{"formula": "TiSi2", "sg": "Fddd", "case": "randomly placed Ni atoms on Ti sites, 2.9 per 100 lattice sites, or 9% of the Ti sites, atoms at rest, averaged over directions", "xc": "LDA + Kubo-Greenwood on PBEsol geometries", "residual resistivity [μΩ cm]": 114, "residual resistivity per defect concentration [μΩ cm per % of sites]": 40}